Calculated properties

* SnGe (Cm), neutral Ge vacancy (next to 2 Ge and 2 Sn), 36-atom cell: LDA density of states within about 0.4 eV of the Fermi level 0.245 states/eV per atom
* SrPt2GaAl(100) slab (I-4m2), 6.3 Å thick layer: TM density of states within about 0.2 eV of the Fermi level 0.462 states/eV per atom
* Hf2WAl2Ga (C2/m): r2SCAN density of states within about 0.4 eV of the Fermi level 0.535 states/eV per atom, shear modulus (Hill average) 102.7 GPa, Young's modulus (Hill average) 252.5 GPa, energy of mixing from Hf2WAl3 and Hf2WGa3 in the R-3m structure -10.12 meV/atom, Poisson's ratio (Hill average) 0.230, longitudinal speed of sound in a polycrystal 5.239 km/s
* InSnI3 (Cmcm), I-site S (S(I)) (site 2 of 2), substitution level 1/18: BEEF-vdW (remark: doubtful: it includes the strain energy of another functional's geometry) substitution energy 1.1 eV
* Au3Ag3Al2 (P-62m), Cu substituting for Au, 1 in 9: r2SCAN substitution energy 0.4 eV
* HoOF (R-3m), (0001) surface, 6.3 Å film: HSEsol (remark: doubtful: it includes the strain energy of another functional's geometry) surface energy 1.2 J/m2
* ZrAsS(100) slab (Immm), 7.2 Å thick layer: LDA (remark: doubtful: it includes the strain energy of another functional's geometry) surface energy 1.5 J/m2
* bct Sn(001) slab (I4/mmm), 16.9 Å thick layer: PBEsol work function 4.1 eV; vs experimental value: Sn (phase not stated): work function = 4.42 eV (polycrystal, not well substantiated, contact potential difference)
* Nb3S4 (P63/m): LDA density of states within about 0.4 eV of the Fermi level 0.444 states/eV per atom
* SrMg5P4 (P-3m1), (11-20) surface, 8.4 Å film: PBEsol calculated smallest direct gap 1.271 eV
* Mn2CoAl (F-43m), Hg substituting for Al, 1 in 8: r2SCAN+rVV10 (remark: doubtful: the run may have ended in a false, metastable or unconverged electronic or spin state) net spin moment of the cell 63 μB, largest spin moment on one atom 3.652 μB
* ReFeP (Pnma): HSE06 (remark: doubtful: it includes the strain energy of another functional's geometry) formation energy -0.1 eV/atom